Calculated properties

We ran RPBE//rev-vdW-DF2 on the reaction RuO(dmpd)* → Ru(dmpd)* + O* on Ru(0001) (dmpd: 2,4-dimethylpentadienyl) (remark: the barrier may be far too high, as the path may not begin at the reactant's lowest pose) and found that its transition-state energy relative to the adsorbed reactant is 0.10 eV.